Computed values

Formula	Case	Method	Remark	Ionization potential [eV]
ScCl3	sheet, on the lattice of FeCl3	PBE	-	8.0
PtS2	sheet	r²SCAN	-	6.6
W₂Se₃Te	sheet, biaxially strained in plane by +0.8%	PBE	doubtful	4.8
W₂MoS₆	sheet	PBE	-	5.7